DFT results

lithium hexafluoroantimonate (LiSbF₆) [R3̄, no. 148] / r2SCAN / elastic constant (C11) 37.4 GPa / elastic constant (C12) -5.1 GPa / elastic constant (C13) 15.2 GPa / elastic constant (C33) 62.8 GPa / elastic constant (C44) 25.4 GPa / elastic constant (C14) -7.1 GPa
AgAl₅ [P1̄, no. 2] / r2SCAN / elastic constant (C45) 0.3 GPa / elastic constant (C46) -1.0 GPa / elastic constant (C56) 3.3 GPa
YFe₄Si₂ [Pnnm, no. 58] / r2SCAN / elastic constant (C11) 181 GPa / elastic constant (C12) 87.6 GPa / elastic constant (C13) 120 GPa / elastic constant (C22) 240 GPa / elastic constant (C23) 61.0 GPa / elastic constant (C33) 265 GPa
Ta₂NiSi₂ [C2/m, no. 12] / r2SCAN / elastic constant (C46) 3.8 GPa
La5GaBi2 [Pbam] / r2SCAN+rVV10 / elastic constant (C44) 33.1 GPa / elastic constant (C55) 33.7 GPa / elastic constant (C66) 23.5 GPa
ScMgRhCu [F-43m] / r2SCAN / elastic constant (C11) 137 GPa / elastic constant (C12) 97.2 GPa / elastic constant (C44) 48.4 GPa
Ni(SO₄)₂ [R3, no. 146] / r2SCAN+U / elastic constant (C11) 38.0 GPa / elastic constant (C12) 11.8 GPa / elastic constant (C13) 14.2 GPa / elastic constant (C33) 38.7 GPa / elastic constant (C44) 16.8 GPa / elastic constant (C14) -0.4 GPa
HfSeS [P21/m] / r2SCAN+rVV10 / elastic constant (C46) -3.3 GPa
AsSeS [P21] / r2SCAN+rVV10 / elastic constant (C11) 24.0 GPa / elastic constant (C12) 8.1 GPa / elastic constant (C13) 9.2 GPa / elastic constant (C22) 19.7 GPa / elastic constant (C23) 8.9 GPa / elastic constant (C33) 21.6 GPa
Ca₂CuSi₂ [C2/m, no. 12] / r2SCAN / elastic constant (C11) 115 GPa / elastic constant (C12) 39.2 GPa / elastic constant (C13) 23.5 GPa / elastic constant (C22) 135 GPa / elastic constant (C23) 36.7 GPa / elastic constant (C33) 119 GPa
Mg₅TiPt₆ [Immm, no. 71] / r2SCAN / elastic constant (C44) 87.5 GPa / elastic constant (C55) 89.6 GPa / elastic constant (C66) 82.1 GPa
Pt2Zn [P2/m] / r2SCAN / elastic constant (C11) 342 GPa / elastic constant (C12) 162 GPa / elastic constant (C13) 161 GPa / elastic constant (C22) 356 GPa / elastic constant (C23) 157 GPa / elastic constant (C33) 342 GPa